Ga5P2As3 [Imm2] was studied in rSCAN, where its hole mass (harmonic mean over directions) equals 0.191 m_e.

When GaSe (P63/mmc) is measured, the hole mass is 0.8 m_e (hexagonal, in the basal plane). Within r2SCAN+D4, β-GaSe [P63/mmc] is found to have a hole mass (harmonic mean over directions) of 0.273 m_e.

Within r2SCAN, InAlMgO4 [R3m] (remark: doubtful) is found to have a hole mass (harmonic mean over directions) of 2.553 m_e.

Within PBEsol, Sc2Al5InO12 [R3] is found to have a hole mass (harmonic mean over directions) of 2.563 m_e and an energy of mixing from ScIn3O6 and ScAl3O6 in the R3 structure of 19.23 meV/atom.